ScNbMoGa [#99] (+0.5% biaxial strain in the (110) plane) was studied in DFT (r2SCAN), where its volume equals 17.7 Å³/atom.
BaGaN [#129] was studied in hybrid DFT (HSE06), where its density of states within about 0.2 eV of the Fermi level equals 0.228 states/eV per atom.
Within DFT (r2SCAN), ZrPdGeSi [#31] (on the lattice of ZrNiGeSi) is found to have an electron-phonon coupling constant λ of 0.377 and an electrons' mean free path at 300 K of 6.123 nm.
Sn2MoSiO6 [#146] was studied in optB86b-vdW (remark: doubtful: it includes the strain energy of another functional's geometry), where its formation energy equals -1.94 eV/atom.
Within DD-RSH-CAM, GaAl4PAs4 [#44] (at 6 GPa) is found to have a calculated band gap of 2.22 eV.
Within DFT (r2SCAN), BaSr2Te3 [#164] is found to have a formation energy of -2.06 eV/atom.
TiAs2O6H2 [#147] was studied in SCAN0, where its calculated band gap equals 5.21 eV.
NbPt2 [#71] was studied in CHGNet 0.3.0 (machine-learned potential) (remark: doubtful: it relaxed to a cell whose proportions differ from the given one's by over 8%; without LO-TO splitting), where its highest zone-center phonon equals 120 cm-1.
Within MEAM (force field), B2 CoFe [#221] (-1.2% biaxial strain in the (110) plane) (remark: without LO-TO splitting) is found to have a highest zone-center phonon of 310 cm-1.
Ta2CrIr [#123] was studied in hybrid DFT (HSE06), where its density of states within about 0.2 eV of the Fermi level equals 0.547 states/eV per atom and its mean Fermi velocity equals 4.255 10⁵ m/s.
Sn2Ge2RuP4 [#1] was studied in DFT-PBEsol, where its longitudinal speed of sound in a polycrystal equals 5.647 km/s, its transverse speed of sound in a polycrystal equals 3.286 km/s and its elastic Debye temperature equals 401.6 K.
Mn2CoAl [#216] (-0.5% uniaxial strain along [001]) was studied in DFT (r2SCAN), where its largest spin moment on one atom equals 3.663 μB, its energy relative to the unstrained cell equals 0.066 meV/atom and its uniaxial stress, positive in tension equals -0.268 GPa.
Within DFT-PBEsol, Zn2BiSbO6 [#148] is found to have a formation energy of -1.40 eV/atom.
CsScS2 [P63/mmc] (at 6 GPa) was studied in hybrid DFT (HSE06), where its calculated band gap equals 2.44 eV.
Cu3AsSe4 [P-43m] (at 0.5 GPa) was studied in DFT (r2SCAN), where its lowest optical phonon at the zone centre (negative if imaginary) equals 61.92 cm⁻¹.
Ta3VC4 [#221] was studied in HISS, where its bulk modulus equals 365 GPa.